{"formula": "amorphous HfO2 with 6.7 OH per nm²", "case": "reaction O-H* + HfCl4 → O-HfCl3* + HCl at a full inhibitor layer of pinacolborane (bound by HBpin + H* → BC6H12O2* + H2; 3.3 per nm²), less one molecule per cell,, 1.19 nm² cell, gas at 10 Pa", "xc": "transition-state theory on r2SCAN+rVV10", "remark": "not checked against measurements; from a constrained structure, not a true saddle; one patch of a glass that a learned potential made; the rate leaves out the wait in a deeper state, so may be far too fast; the top may be a constrained point on the way into the layer; with estimated vibrations", "log10 of the net rate per site in s⁻¹, ignoring competing reactions (150 °C)": 4.2, "log10 of the net rate per site in s⁻¹, ignoring competing reactions (250 °C)": 4.0, "log10 of the net rate per site in s⁻¹, ignoring competing reactions (350 °C)": 3.8}